Calculated properties

We ran r2SCAN on a neutral interstitial hydrogen atom (H_i) in SrY2Te4 (space group No. 10) (pure-element reservoirs, 28-atom supercell) and found that its energy of formation is 1.74 eV.